Si(100)-(2×1), with one F on each dimer atom, etch step (*Ge)2(*SiF)SiF + HF(g) → (*Ge)2SiF2 + *SiHF (HF breaking the Si-Si dimer bond; Ge in place of two of the site's Si neighbours), 1.18 nm² cell
functional: RPBE//r²SCAN+rVV10
remark: r2SCAN+rVV10 missed its lab check on barriers
E(TS) − E(adsorbed state): 1.45 eV
transition-state energy relative to the separated reactants: 1.52 eV
activation energy of the reverse reaction: 2.43 eV
overall activation barrier (maximum energy increase from any state to a subsequent one): 1.52 eV

α-cristobalite SiO2(101) with 4.9 single silanols per nm², reaction O-SiHCl2* + NH2 → O-SiCl2* + NH3 (hydrogen abstraction by a radical; following O-H* + SiHCl3 → O-SiHCl2* + HCl; the grafted Si is bonded to one O of the surface), 1.63 nm² cell
functional: HSE06-D3(BJ)//r²SCAN+rVV10 with a CCSD(T) cluster correction
remark: not checked against measurements; depends by tenths of an eV on whether the radical is hydrogen-bonded; depends on whether the radical takes a hydrogen bond
E_act (adsorbed reactants → TS): 0.27 eV
transition-state energy relative to the separated reactants: 0.24 eV
activation barrier for the reverse reaction, starting from the adsorbed products: 0.92 eV
overall barrier height including desorption, max(Ej − Ei) over all states i and later states j: 0.27 eV